With HSE06, we obtain for a regular Si-Si bond with added NH near the interface of SiO2 on Si(001) (0.2 Å into the amorphous SiO2 from interface 2) (remark: one site in one model) an integrated spin density in charge state +2 of 0.00 Bohr magnetons.
Calculations on an O vacancy near the interface of amorphous Al2O3 on monolayer MoS2 (2.8 Å into the amorphous Al2O3 from interface 2, at a site bonded to 3 Al) with HSE06+D3(BJ) (remark: one site in one model) yield an integrated spin density in charge state +1 of 1 Bohr magnetons, a smallest Al-Al interatomic distance across the vacant site (charge state +1) of 3.10 Å and a largest atomic Hirshfeld spin population, on Al, charge state +1 of 0.59 Bohr magnetons.
Calculations on O_i near the interfaces of the HfO2/SiO2/Si(001) stack (1.9 Å into the amorphous HfO2 from interface 2, the first interface of SiO2 with HfO2, bonded to 2 Hf + 1 O at charge 0, bonded to 3 Hf at charge -2) with HSE06 (remark: one site in one model) yield an integrated spin density in charge state 0 of 0.00 Bohr magnetons, a nearest-neighbor distance of the O atom, to O, charge state 0 of 1.453 Å and a q_IAO(O), charge state 0 of -0.41 e.
With HSE06, we obtain for interstitial H near the interface of amorphous Al2O3 on bixbyite In2O3(001) (0.4 Å into the amorphous Al2O3 from interface 2, bonded to 1 O at charge +1, bonded to 1 In at charge -1) (remark: one site in one model) an integrated spin density in charge state +1 of 0.00 Bohr magnetons, a d(H–O), shortest bond of the H atom, q = +1 of 0.968 Å and a q_IAO(H), charge state +1 of 0.40 e.
Calculations on V_N near the Si3N4/GaN interface on the polar faces of GaN (3.7 Å into the amorphous Si3N4 from interface 2, the N face, (000-1), of GaN against Si3N4, at a site bonded to 3 Si) with HSE06 (remark: one site in one model) yield an integrated spin density in charge state +1 of 0.00 Bohr magnetons and a smallest Si-Si interatomic distance across the vacant site (charge state +1) of 2.50 Å.
Calculations on an extra Sn atom in silicon-rich hydrogenated amorphous silicon nitride (SiN:H) with 13% H (charge +4, mean over cells' lowest sites) with r²SCAN (remark: the glass is a bond-switching model; charge or spin leaves the guest in some cells) yield a spin moment of the whole cell (N↑ − N↓) of 0.0 Bohr magnetons.
With HSE06, we obtain for a near-interfacial O_i defect in the SiO2-on-4H-SiC(11-20) structure (1.7 Å into the 4H-SiC from interface 2, bonded to 3 Si at charge +2, bonded to 1 C + 1 Si at charge -2) (remark: one site in one model; the defect moves or rebonds away from this site) an integrated spin density in charge state +1 of 1 Bohr magnetons, a d(O–Si), shortest bond of the O atom, q = +1 of 1.809 Å, a q_IAO(O), charge state +1 of -0.78 e and a largest atomic Hirshfeld spin population, on C, charge state +1 of 0.39 Bohr magnetons.
With HSE06, we obtain for the near-interfacial C_Si defect with H incorporated in Si4O5N2-on-Si(001) (3.5 Å into the Si from interface 1) (remark: one site in one model) an integrated spin density in charge state +1 of 0.00 Bohr magnetons.
With HSE06, we obtain for a near-interfacial V_O center in the Al2O3 (amorphous)/β-Ga2O3(-201) stack (3.4 Å into the amorphous Al2O3 from interface 1, at a site bonded to 3 Al) (remark: one site in one model) an integrated spin density in charge state +1 of 1 Bohr magnetons, a smallest Al-Al interatomic distance across the vacant site (charge state +1) of 2.82 Å and a largest atomic Hirshfeld spin population, on Al, charge state +1 of 0.29 Bohr magnetons.
With HSE06, we obtain for O_i near the SiO2/Si0.5Ge0.5(001) interface, Si0.5Ge0.5 strained to Si (1.9 Å into the amorphous SiO2 from interface 1, bonded to 2 Si at charge 0) (remark: one site in one model) an integrated spin density in charge state 0 of 0.00 Bohr magnetons, a d(O–Si), shortest bond of the O atom, q = 0 of 1.614 Å and a q_IAO(O), charge state 0 of -0.93 e.
With HSE06, we obtain for an O vacancy with added F near the interface of amorphous Al2O3 on amorphous SiO2 (1.7 Å into the amorphous SiO2 from interface 1) (remark: one site in one model) an integrated spin density in charge state -1 of 0.00 Bohr magnetons, a d(F–Si), shortest bond of the F atom, q = -1 of 1.656 Å and a q_IAO(F), charge state -1 of -0.47 e.
With HSE06, we obtain for an O vacancy with added S near the interface of amorphous HfO2 on amorphous InGaZnO4 (0.0 Å into the amorphous HfO2 from interface 1) (remark: one site in one model) an integrated spin density in charge state 0 of 0.00 Bohr magnetons, a d(S–Zn), shortest bond of the S atom, q = 0 of 2.322 Å and a q_IAO(S), charge state 0 of -0.70 e.
With HSE06, we obtain for N on S's site beside N on S's site across the layer in free-standing monolayer 2H-MoS2 (remark: such sites, shapes and spins missed their lab check) an overall spin moment when the charge is +1 of 1 Bohr magnetons.